Calculated properties

Formula	Method	Interfacial work of separation [J/m²]	d_min (film–substrate) [Å]	Potential step due to the interface dipole [eV]
P-3m1 CaO₂H₂(0001) on a P-3m1 CaMg₂N₂(0001) substrate	r2SCAN+rVV10	1.76	1.03	-0.845
F-43m ZnS(110) on an I4mm BaSrTi₂O₆(100) [perovskite (110)] substrate	r2SCAN+rVV10	0.983	2.02	1.83